Calculated properties

With CCSD(T)//ωB97X-D3(BJ), we obtain for the formation of the PH3⁺/Mo(CO)3⁻ ion pair in electron collisions with free Mo(CO)3(PH3) molecules (remark: not checked against measurements) a thermochemical threshold energy at 0 K of 9.74 eV.

Calculations on the gas-phase dissociative ionization e⁻ + Ni(OH)(hfac) → Ni(hfac) + OH⁺ + 2 e⁻ (hfac: hexafluoroacetylacetonato) with PBE0-D3(BJ)//ωB97X-D3(BJ) (remark: not checked against measurements) yield a thermochemical threshold energy at 0 K of 16.29 eV.

Calculations on the gas-phase dissociative ionization e⁻ + CoCl2(NHMe2) → CoCl(NHMe2)⁺ + Cl + 2 e⁻ with CCSD(T)//ωB97X-D3(BJ) (remark: not checked against measurements) yield a thermochemical threshold energy at 0 K of 10.86 eV.

Calculations on the gas-phase dissociative ionization e⁻ + Pt(CO)3(SMe2) → Pt(CO)3 + Me2S⁺ + 2 e⁻ with ωB97M-V//ωB97X-D3(BJ) (remark: not checked against measurements) yield a thermochemical threshold energy at 0 K of 9.02 eV.

With r2SCAN-D4//ωB97X-D3(BJ), we obtain for the gas-phase dissociative electron attachment e⁻ + La(NH2)(OiPr)2 → La(OiPr)2 + NH2⁻ (remark: not checked against measurements) a thermochemical threshold energy at 0 K of 3.07 eV.

Calculations on the gas-phase dissociative electron attachment e⁻ + YCl2(OtBu) → YCl2 + OtBu⁻ with ωB97M-V//ωB97X-D3(BJ) (remark: not checked against measurements) yield a thermochemical threshold energy at 0 K of 3.41 eV.

Calculations on the gas-phase ion-pair formation e⁻ + BMe2(acac) → BMe2⁺ + acac⁻ + e⁻ (acac: acetylacetonato) with r2SCAN-D4//ωB97X-D3(BJ) (remark: not checked against measurements) yield a thermochemical threshold energy at 0 K of 8.78 eV.

Calculations on the gas-phase dissociative electron attachment e⁻ + TiCl3(hfac) → TiCl3 + hfac⁻ (hfac: hexafluoroacetylacetonato) with r2SCAN-D4//ωB97X-D3(BJ) (remark: not checked against measurements) yield a thermochemical threshold energy at 0 K of 0.00 eV.

With ωB97M-V//ωB97X-D3(BJ), we obtain for the gas-phase dissociative ionization e⁻ + LaCl2(OtBu) → LaCl2 + OtBu⁺ (rearranged) + 2 e⁻ (remark: not checked against measurements) a thermochemical threshold energy at 0 K of 10.99 eV.

Calculations on the gas-phase dissociative electron attachment e⁻ + NbF4(OtBu) → NbF4⁻ + OtBu with r2SCAN-D4//ωB97X-D3(BJ) (remark: not checked against measurements) yield a thermochemical threshold energy at 0 K of 2.81 eV.

With ωB97M-V//ωB97X-D3(BJ), we obtain for the gas-phase dissociative ionization e⁻ + SiI(NMe2) → SiI + NMe2⁺ (rearranged) + 2 e⁻ (remark: not checked against measurements) a thermochemical threshold energy at 0 K of 9.72 eV.

Calculations on the gas-phase dissociative electron attachment e⁻ + As(NH2)(OtBu)2 → As(OtBu)2⁻ + NH2 with ωB97M-V//ωB97X-D3(BJ) (remark: not checked against measurements) yield a thermochemical threshold energy at 0 K of 2.06 eV.

With B2GP-PLYP-D3(BJ)//ωB97X-D3(BJ), we obtain for the gas-phase dissociative ionization e⁻ + Mn(CF3)(CO)4 → Mn(CF3)(CO)3 + CO⁺ + 2 e⁻ (remark: not checked against measurements) a thermochemical threshold energy at 0 K of 15.74 eV.

Calculations on the gas-phase dissociative ionization e⁻ + Ta(NtBu)(NMe2)3 → Ta(NtBu)(NMe2)2 + NMe2⁺ (rearranged) + 2 e⁻ with B2GP-PLYP-D3(BJ)//ωB97X-D3(BJ) (remark: not checked against measurements) yield a thermochemical threshold energy at 0 K of 9.85 eV.

Calculations on the gas-phase ion-pair formation e⁻ + MoMe6 → MoMe5⁺ (rearranged) + CH3⁻ + e⁻ with CCSD(T)//ωB97X-D3(BJ) (remark: not checked against measurements) yield a thermochemical threshold energy at 0 K of 7.74 eV.

Calculations on the gas-phase dissociative electron attachment e⁻ + NbCl4(SMe) → NbCl4 + SMe⁻ with CCSD(T)//ωB97X-D3(BJ) (remark: not checked against measurements; some of this molecule's thresholds have a large triples correction) yield a thermochemical threshold energy at 0 K of 0.36 eV.

With CCSD(T)//ωB97X-D3(BJ), we obtain for the gas-phase ion-pair formation e⁻ + Ti(NH2)(NMe2) → Ti(NH2)⁻ + NMe2⁺ (rearranged) + e⁻ (remark: not checked against measurements; a structure keeps a stray imaginary mode) a thermochemical threshold energy at 0 K of 8.68 eV.

With CCSD(T)//ωB97X-D3(BJ), we obtain for the NCO⁺ + P(NCO)2 + 2e⁻ fragmentation channel of gas-phase P(NCO)3 under electron impact (remark: not checked against measurements) a thermochemical threshold energy at 0 K of 15.35 eV.

With r2SCAN-D4//ωB97X-D3(BJ), we obtain for the gas-phase dissociative ionization e⁻ + Pt(NH2)(acac) → Pt(acac) + NH2⁺ + 2 e⁻ (acac: acetylacetonato) (remark: not checked against measurements) a thermochemical threshold energy at 0 K of 14.84 eV.

Calculations on gas-phase dissociative electron capture by BCl2(2,4-pentanedionate) yielding BCl2⁻ and the neutral 2,4-pentanedionate radical (acac: acetylacetonato) with CCSD(T)//ωB97X-D3(BJ) (remark: not checked against measurements) yield a thermochemical threshold energy at 0 K of 4.31 eV.

Calculations on the gas-phase ion-pair formation e⁻ + BMe2(tBu) → BMe2⁺ + tBu⁻ + e⁻ with r2SCAN-D4//ωB97X-D3(BJ) (remark: not checked against measurements) yield a thermochemical threshold energy at 0 K of 9.87 eV.

With PBE0-D3(BJ)//ωB97X-D3(BJ), we obtain for the gas-phase ion-pair formation e⁻ + AlH(NMe2)2 → AlH(NMe2)⁻ + NMe2⁺ (rearranged) + e⁻ (remark: not checked against measurements) a thermochemical threshold energy at 0 K of 8.59 eV.

With B2GP-PLYP-D3(BJ)//ωB97X-D3(BJ), we obtain for the gas-phase dissociative ionization e⁻ + MnCp(C2Me2)(CO) → MnCp(C2Me2)⁺ + CO + 2 e⁻ (C2Me2: 2-butyne) (remark: not checked against measurements; a ground state's spin is unsure; spin-contaminated) a thermochemical threshold energy at 0 K of 6.37 eV.

With CCSD(T)//ωB97X-D3(BJ), we obtain for the gas-phase dissociative electron attachment e⁻ + InMe2(OAc) → InMe(OAc)⁻ + CH3 (remark: not checked against measurements) a thermochemical threshold energy at 0 K of 0.97 eV.

Calculations on the dissociative attachment process e + WF4(NH2) → F⁻ + WF3(NH2) in the gas phase with CCSD(T)//ωB97X-D3(BJ) (remark: not checked against measurements) yield a thermochemical threshold energy at 0 K of 1.84 eV.

With B2GP-PLYP-D3(BJ)//ωB97X-D3(BJ), we obtain for the gas-phase dissociative ionization e⁻ + W(vtms)(CO)4 → W(vtms)(CO)3 + CO⁺ + 2 e⁻ (vtms: vinyltrimethylsilane) (remark: not checked against measurements) a thermochemical threshold energy at 0 K of 15.60 eV.

Calculations on the gas-phase ion-pair formation e⁻ + GeH2(NMe2) → GeH2⁻ + NMe2⁺ (rearranged) + e⁻ with PBE0-D3(BJ)//ωB97X-D3(BJ) (remark: not checked against measurements) yield a thermochemical threshold energy at 0 K of 6.86 eV.

With CCSD(T)//ωB97X-D3(BJ), we obtain for the gas-phase ion-pair formation e⁻ + triaz → (CH3)2CHNNNC(CH3)2⁺ + H⁻ + e⁻ (parent molecule: the neutral radical of the 1,3-diisopropyltriazenido ligand) (remark: not checked against measurements) a thermochemical threshold energy at 0 K of 8.69 eV.

With B2GP-PLYP-D3(BJ)//ωB97X-D3(BJ), we obtain for the gas-phase dissociative ionization e⁻ + Mo(CO)5(py) → Mo(CO)4(py) + CO⁺ + 2 e⁻ (py: pyridine) (remark: not checked against measurements) a thermochemical threshold energy at 0 K of 15.66 eV.

Calculations on the gas-phase dissociative ionization e⁻ + Nb(O)HEt2 → Nb(O)Et2 + H⁺ + 2 e⁻ with CCSD(T)//ωB97X-D3(BJ) (remark: not checked against measurements; some of this molecule's thresholds have a large triples correction) yield a thermochemical threshold energy at 0 K of 16.68 eV.

With PBE0-D3(BJ)//ωB97X-D3(BJ), we obtain for the gas-phase dissociative ionization e⁻ + Hf(NMe2)3(SMe) → Hf(NMe2)3 + SMe⁺ (rearranged) + 2 e⁻ (remark: not checked against measurements) a thermochemical threshold energy at 0 K of 12.02 eV.

Calculations on the gas-phase dissociative ionization e⁻ + Mg(SMe)2 → Mg(SMe) + SMe⁺ (rearranged) + 2 e⁻ with PBE0-D3(BJ)//ωB97X-D3(BJ) (remark: not checked against measurements) yield a thermochemical threshold energy at 0 K of 11.05 eV.